| compound | system | theory | remark | thermochemical threshold energy at 0 K [eV] |
|---|---|---|---|---|
| the gas-phase dissociative ionization e⁻ + SnCl2(NMe3) → SnCl(NMe3) + Cl⁺ + 2 e⁻ | - | r2SCAN-D4//ωB97X-D3(BJ) | not checked against measurements | 17.20 |
| the gas-phase ion-pair formation e⁻ + MoF(NH2) → MoF⁺ + NH2⁻ + e⁻ | - | ωB97M-V//ωB97X-D3(BJ) | not checked against measurements | 10.67 |
| the gas-phase dissociative electron attachment e⁻ + GaMe(NCO) → Ga(NCO)⁻ + CH3 | - | B2GP-PLYP-D3(BJ)//ωB97X-D3(BJ) | not checked against measurements | 0.59 |
| gas-phase electron-impact dissociative ionization CuCl(C<sub>2</sub>H<sub>4</sub>) + e⁻ → Cl⁺ + Cu(C<sub>2</sub>H<sub>4</sub>) + 2e⁻ | - | PBE0-D3(BJ)//ωB97X-D3(BJ) | not checked against measurements | 18.05 |
| I⁻ formation via the gas-phase ion-pair process ZnI + e → I⁻ + Zn⁺ + e | - | PBE0-D3(BJ)//ωB97X-D3(BJ) | not checked against measurements | 7.54 |
| gas-phase ion-pair formation e⁻ + Sn(CH2Ph)Cl3 → Sn(CH2Ph)Cl2⁺ + Cl⁻ + e⁻ | - | PBE0-D3(BJ)//ωB97X-D3(BJ) | not checked against measurements | 7.51 |
| gas-phase ion-pair formation e⁻ + GaMe(OAc) → GaMe⁺ + OAc⁻ + e⁻ | - | PBE0-D3(BJ)//ωB97X-D3(BJ) | not checked against measurements | 7.71 |
| the gas-phase dissociative electron attachment e⁻ + P(CF3) → P⁻ + CF3 | - | B2GP-PLYP-D3(BJ)//ωB97X-D3(BJ) | not checked against measurements | 1.87 |
| gas-phase dissociative ionization e⁻ + BMe2(NCO) → BMe2⁺ + NCO + 2 e⁻ | - | CCSD(T)//ωB97X-D3(BJ) | not checked against measurements | 11.93 |
| gas-phase dissociative electron attachment e⁻ + Y(EtCp)2 → Y(EtCp)⁻ + EtCp | - | r2SCAN-D4//ωB97X-D3(BJ) | not checked against measurements | 3.46 |
| gas-phase dissociative ionization e⁻ + BMe2(CH2tBu) → BMe(CH2tBu)⁺ + CH3 + 2 e⁻ | - | B2GP-PLYP-D3(BJ)//ωB97X-D3(BJ) | not checked against measurements | 9.93 |
| gas-phase dissociative electron attachment e⁻ + WMe → W + CH3⁻ | - | ωB97M-V//ωB97X-D3(BJ) | not checked against measurements; a ground state's spin is unsure | 2.65 |
| gas-phase dissociative ionization e⁻ + FeCpCl → FeCl⁺ + Cp + 2 e⁻ | - | B2GP-PLYP-D3(BJ)//ωB97X-D3(BJ) | not checked against measurements | 11.76 |
| gas-phase dissociative ionization e⁻ + GaH(NMe3) → Ga(NMe3) + H⁺ + 2 e⁻ | - | ωB97M-V//ωB97X-D3(BJ) | not checked against measurements | 16.38 |
| gas-phase dissociative electron attachment e⁻ + SeMe(SMe) → Se(SMe) + CH3⁻ | - | B2GP-PLYP-D3(BJ)//ωB97X-D3(BJ) | not checked against measurements | 2.26 |
| the gas-phase dissociative ionization e⁻ + Ga(OiPr) → Ga + OiPr⁺ (rearranged) + 2 e⁻ | - | CCSD(T)//ωB97X-D3(BJ) | not checked against measurements | 9.90 |
| dissociative electron ionisation of isolated Ru(O<sub>2</sub>CH) (products: Ru⁺, O<sub>2</sub>CH, 2 e⁻) | - | CCSD(T)//ωB97X-D3(BJ) | not checked against measurements; an atom's spin-orbit lowering may be too small | 11.08 |
| reaction Mo(PF<sub>3</sub>)<sub>5</sub>(g) + e⁻ → Mo(PF<sub>3</sub>)<sub>4</sub>⁻(g) + PF<sub>3</sub>(g) | - | B2GP-PLYP-D3(BJ)//ωB97X-D3(BJ) | not checked against measurements | -0.53 |
| the gas-phase dissociative ionization e⁻ + CdMe2 → CdMe + CH3⁺ + 2 e⁻ | - | ωB97M-V//ωB97X-D3(BJ) | not checked against measurements | 12.49 |
| reaction MoO<sub>2</sub>Cl(OH)(g) + e⁻ → MoO<sub>2</sub>Cl⁻(g) + OH(g) | - | PBE0-D3(BJ)//ωB97X-D3(BJ) | not checked against measurements; a ground state's spin is unsure | 2.04 |
| electron-induced heterolysis of gas-phase Mo(N<sub>2</sub>) into the Mo anion and the N<sub>2</sub> cation | - | ωB97M-V//ωB97X-D3(BJ) | not checked against measurements; unsure, as CCSD(T) disagrees | 15.32 |
| the gas-phase dissociative electron attachment e⁻ + CF3NO → CF3N⁻ + O | parent molecule: trifluoronitrosomethane | CCSD(T)//ωB97X-D3(BJ) | not checked against measurements | 2.69 |
| the gas-phase dissociative ionization e⁻ + MoOCl(OMe) → MoCl(OMe)⁺ + O + 2 e⁻ | - | B2GP-PLYP-D3(BJ)//ωB97X-D3(BJ) | not checked against measurements | 14.22 |
| electron-impact cracking of MgI(OH) gas to Mg(OH)⁺ + I + 2e⁻ | - | B2GP-PLYP-D3(BJ)//ωB97X-D3(BJ) | not checked against measurements | 10.89 |
| gas-phase electron-impact dissociative ionization C<sub>2</sub>F<sub>5</sub>I + e⁻ → F⁺ + CF<sub>3</sub>CFI + 2e⁻ | parent molecule: pentafluoroiodoethane | B2GP-PLYP-D3(BJ)//ωB97X-D3(BJ) | this method's mean absolute error is over its lab check's limit | 22.13 |
| the gas-phase dissociative electron attachment e⁻ + AlH2Et → AlH2 + C2H5⁻ | - | ωB97M-V//ωB97X-D3(BJ) | not checked against measurements | 3.57 |
| reaction NbF<sub>5</sub>(PH<sub>3</sub>)(g) + e⁻ → NbF<sub>4</sub>(PH<sub>3</sub>)⁺(g) + F⁻(g) + e⁻ | - | PBE0-D3(BJ)//ωB97X-D3(BJ) | not checked against measurements | 9.24 |
| gas-phase electron-impact dissociative ionization WI<sub>3</sub> + e⁻ → I⁺ + WI<sub>2</sub> + 2e⁻ | - | r2SCAN-D4//ωB97X-D3(BJ) | not checked against measurements; includes a large, rough spin-orbit shift | 13.50 |
| gas-phase ion-pair formation e⁻ + Zr(NH2)2(NMe2) → Zr(NH2)2⁺ + NMe2⁻ + e⁻ | - | B2GP-PLYP-D3(BJ)//ωB97X-D3(BJ) | not checked against measurements | 9.60 |
| reaction RuO(OH)<sub>2</sub>(g) + e⁻ → RuO(OH)⁺(g) + OH⁻(g) + e⁻ | - | PBE0-D3(BJ)//ωB97X-D3(BJ) | not checked against measurements; a ground state's spin is unsure | 10.33 |
| the gas-phase ion-pair formation e⁻ + SO → S⁺ + O⁻ + e⁻ | - | ωB97M-V//ωB97X-D3(BJ) | not checked against measurements | 14.32 |
| the gas-phase dissociative ionization e⁻ + SnO(OH)2 → Sn(OH)2 + O⁺ + 2 e⁻ | - | ωB97M-V//ωB97X-D3(BJ) | not checked against measurements | 16.08 |